Computed values

r2SCAN+rVV10 predicts that the etch step (*Si)SiF3 + HF(g) → *SiH + SiF4(g) (HF breaking the last Si-Si back bond; once the site has reacted with 2 F2) on Si(110), with one F on each top Si atom (1.25 nm² cell) (remark: may include the relief of strain in an etched pit) has a new Si-H bond length in the product of 1.48 Å.